r2SCAN run on WPt₅Cu₂ (space group I4/mmm) finished: mean Bader effective charge QB of W = 1.44 e, mean Bader effective charge QB of Pt = -0.43 e, mean Bader effective charge QB of Cu = 0.34 e
r2SCAN run on K₆U₅V₂O₂₃ (space group P2₁/c) finished: mean Bader effective charge QB of K = 0.89 e, mean Bader effective charge QB of U = 3.03 e, mean Bader effective charge QB of V = 2.25 e, mean Bader effective charge QB of O = -1.09 e